## NaGeAs [R3m], temperature: 900, doping: 20
a relaxation time of 10 fs in r²SCAN with spin-orbit coupling results
peak thermoelectric power factor (PF) for electrons at 900 K with a constant relaxation time of 10 fs: 73.6 μW/(cm K²)
(S²σ)_max for hole doping (CRTA, τ = 10 fs, T = 900 K): 45.9 μW/(cm K²)